DFT results

scandium and chlorine co-doped monoclinic ZrO₂ (P21/c) with cation-site and anion-site dopant fractions of 6.25% and 3.12% respectively, unstressed, disorder represented by a single Zr₃₀Sc₂O₆₂Cl₂ quasirandom cell | r2SCAN+rVV10 | mean Born effective charge of Sc: 3.88 e | mean Born effective charge of Zr: 5.30 e | mean Born effective charge of O: -2.65 e | mean Born effective charge of Cl: -1.21 e